{"compound": "amorphous phase of Ga2O3", "system": "one Ar atom, deepest energy well in a single cell, centered 1.28 Å from the closest atom of the undisturbed matrix, with a closest contact of 2.69 Å between Ar and O", "method": "PBE0-D3(BJ) on r²SCAN+rVV10 geometries", "remark": "not checked against measurements; a learned potential made the glass; bonds of the glass change", "solution energy (relative to the free gas, negative if bound) [eV]": 1.12}